First-principles data

compound  space group  theory  magnetic moment [μ_B/atom]
PuCoPbO₆  P3̄1c  r2SCAN+U  0.00